dhcp Al, at 1.5 GPa; PBEsol; density of states within about 0.2 eV of the Fermi level 0.400 states/eV per atom; mean Fermi velocity 12.98 10⁵ m/s